1. orthorhombic barium dichloride, Vac_Ba⁰ defect, supercell size: 24 atoms, chemical potential limit: Ba-rich: DFT-LDA (remark: doubtful: it includes the strain energy of another functional's geometry) defect formation energy 10.29 eV
2. C₃MoSi₂ (space group P3m1): PET-MAD-S 1.6 (machine-learned potential) shear modulus (Hill average) 107.5 GPa, Young's modulus (Hill average) 275.9 GPa, elastic constant C11 384.8 GPa, elastic constant C12 117.9 GPa, elastic constant C13 106.4 GPa, elastic constant C33 484.9 GPa
3. O₄Pb₃Zn (space group P4mm), In_Pb defect (site 3 of 3), 8.33% In substitution: PBE+D3(BJ) net spin moment of the cell 1.001 μB, largest spin moment on one atom 0.256 μB
4. Hf₄PtS₈Se₂ (space group Cm): GGA-PBE (remark: doubtful: it includes the strain energy of another functional's geometry) energy of formation -1.31 eV/atom
5. ordered Sn₀.₅Ge₀.₅Se (space group P2₁/m), 2D sheet, 1 ML: HSE06@PBE ionization energy 4.99 eV
6. CaF2-type nickel disilicide: GGA-PBEsol energy of formation -0.45 eV/atom; vs measured: formation enthalpy -87 kJ/mol
7. CuGaSSe (space group Cc), Cl substituting for S, under +0.75% of biaxial strain in the (001) plane ({001} on the underlying tetragonal axes), 1 in 8: GGA-PBE lattice constant a 7.865 Å, lattice constant b 7.868 Å, lattice constant c 6.795 Å, mean distance from the doped site to its 4 nearest neighbours 2.696 Å, change in volume per atom 2.276 %
8. RhCo2 (space group P-3m1), (10-10) surface, 11.3 Å film: RPBE work function 4.44 eV
9. ScInAlN3 (space group P3m1): GGA-PBE (remark: doubtful) hole mass (harmonic mean over directions) 0.693 m_e
10. C₂Hf₃N₄Ti₃ (space group Cm), Pb_Ti defect (next to 1 C and 5 N), 1/9 substitution: GGA-PBEsol density of states within about 0.4 eV of the Fermi level 0.280 states/eV per atom
11. NbO₈Ti₂V (space group P1): r²SCAN (remark: doubtful: it includes the strain energy of another functional's geometry) energy of mixing from TiVO4 and TiNbO4 in the Pc structure -56.22 meV/atom
12. TiNb2N3 (space group Cmcm), (010) surface, 15.3 Å film: r²SCAN mean distance to the nearest neighbour 2.150 Å, distance between the film's outermost nuclei 14.01 Å, shortest distance between two atoms 2.094 Å
13. PdPtSi₂(100) surface (space group Pmn2₁), 5.3 Å thick layer: GGA-PBE density of states within about 0.2 eV of the Fermi level 0.433 states/eV per atom
14. AuCuSn₂(112̄0) surface (space group P312), 11.0 Å thick layer: r2SCAN+D3(BJ)-ATM+SOC work function 4.45 eV
15. Ga3Al2AsSb4 (space group Cm), (010) surface, 8.6 Å film: PET-OMAD-S (machine-learned potential) surface energy 0.55 J/m2
16. O₉Pb₃Ti₂Zr (space group Pmm2), Vac_O⁰ defect (site 5 of 6), 30-atom simulation cell: GGA-PBE mean outward shift of the defect site's first shell of neighbours 0.006 Å, largest shift of a host atom 0.147 Å
17. CdS₃Te₂Zn₄ (space group R3m): GGA-PBE bulk modulus 52 GPa
18. AlGa₂P₃(100) surface (space group Cmc2₁), 17.5 Å thick layer: rSCAN ionization energy 5.77 eV
19. InGaZnO4 (space group Imma), neutral Zn-on-In antisite, 28-atom cell: PBE+D3 net spin moment of the cell 1 μB, largest spin moment on one atom 0.134 μB
20. Al₃As₄In₂P(010) surface (space group Imm2), 6.2 Å thick layer: GGA-PBE ionization energy 4.93 eV
21. GeHfO₈TiZr (space group I4̄), Oᵢ⁰ defect, 24-atom simulation cell: HSE calculated widest gap near the Fermi level 4.817 eV, calculated gap between filled and empty levels 4.817 eV
22. γ-trigermanium tetranitride (space group Fd3̄m), Vac_Ge⁰ defect (6-fold site), 28-atom simulation cell: DFT-LDA net spin moment of the cell 0.000 μB, largest spin moment on one atom 0.000 μB
23. stannite copper cadmium germanium selenide, Cu_Ge⁰ defect, 32-atom simulation cell: GGA-PBEsol calculated gap between filled and empty levels 0.000 eV
24. FeMnSe₂ (space group P3̄m1): GGA-PBE mean Fermi velocity 2.739 10⁵ m/s, largest spin moment on one atom 3.824 μB